DFT results

| Crystal | Symmetry | System | Method | Remark | Fermi velocity averaged over the Fermi surface [×10⁵ m/s] |
|---|---|---|---|---|---|
| CaAgBi | P6_3/mmc | r2SCAN-optimized geometry | HSE06 hybrid DFT | without dispersion, so weakly bound layers or chains may lie too far apart; its Fermi surface is small, so slight doping could change this greatly | 3.56 |